First-principles data

- gas-phase reaction MoOCl4 + SiF(OSiH3)3 → MoOCl3F + SiCl(OSiH3)3, second reactant: a molecular model of a fluoride; surface modeled: silica: ωB97M-V//ωB97X-D3(BJ) (remark: not checked against measurements) Δ$_r$G(100 °C, 1 bar) 26.4 kJ mol⁻¹, Δ$_r$G(200 °C, 1 bar) 24.9 kJ mol⁻¹, Δ$_r$G(300 °C, 1 bar) 23.5 kJ mol⁻¹, Δ$_r$G(400 °C, 1 bar) 22.2 kJ mol⁻¹